Calculated properties

| crystal | space group | method | static refractive index n(0) | high-frequency dielectric constant ε∞ | index of refraction at 589 nm | long-wavelength birefringence | birefringence (λ = 589 nm) | reciprocal dispersive power |
|---|---|---|---|---|---|---|---|---|
| CaAt2 | P-3m1, #164 | r2SCAN shifted to the HSE06 gap+SOC | 2.15 | 4.62 | 2.28 | 0.024 | 0.037 | 11 |